First-principles data

AuSr<sub>2</sub>Si<sub>3</sub> (Fmmm, #69) / DFT (r2SCAN) / interband imaginary permittivity ε″ at 3 eV: 12 / interband imaginary permittivity ε″ at 5 eV: 6.7
Tl3OCl (P63/mmc) / r²SCAN+rVV10 / in-plane electron effective mass m*<sub>ab</sub>: 0.23 m_0 / effective mass of electrons along the crystallographic c axis: 2.3 m_0
Al<sub>2</sub>CoTa<sub>3</sub>N (Fd-3m, #227) / DFT (r2SCAN) / formation energy: -0.74 eV atom⁻¹
Pt<sub>6</sub>Rh<sub>5</sub>V (Immm, #71) / DFT (r2SCAN) / ω<sub>p</sub>: 4.48 eV / root mean square (RMS) electron velocity on the Fermi surface: 3.03 ×10⁵ m/s / figure of merit ρ<sub>0λ</sub>: 8.23 ×10⁻¹⁶ Ω m² / lowest plasma frequency ω<sub>p</sub>: 4.22 eV / maximum plasma energy ħω_p: 4.90 eV / product of resistivity and electron mean free path along the most favourable axis: 6.95 ×10⁻¹⁶ Ω m²
InAuBa (P-6m2, #187) / DFT (r2SCAN) / ω<sub>p</sub>: 4.63 eV / root mean square (RMS) electron velocity on the Fermi surface: 6.52 ×10⁵ m/s / figure of merit ρ<sub>0λ</sub>: 16.2 ×10⁻¹⁶ Ω m² / lowest plasma frequency ω<sub>p</sub>: 4.34 eV / maximum plasma energy ħω_p: 4.77 eV / product of resistivity and electron mean free path along the most favourable axis: 14.4 ×10⁻¹⁶ Ω m²
Rb2SF6 (Fm-3m) / hybrid DFT (HSE06) / calculated minimum direct band gap: 5.20 eV / calculated band gap with SOC: 5.09 eV
Ga<sub>2</sub>Mg<sub>4</sub>La (Cmmm, #65) / DFT (r2SCAN) / CIE L*: 83 / CIELAB red-green coordinate a*: 3 / CIELAB b*: -2 / C*: 4
Zn3Fe8GaO16 (Pm) / r²SCAN+U / average Bader charge of Zn: 1.35 e / average Bader charge of Fe: 1.86 e / average Bader charge of Ga: 1.93 e / average Bader charge of O: -1.30 e